{"compound": "CrB-type YSi", "system": "As(Si), 1 in 16", "method": "r²SCAN+SOC", "density of states within about 0.4 eV of the Fermi level [states/eV per atom]": 0.480}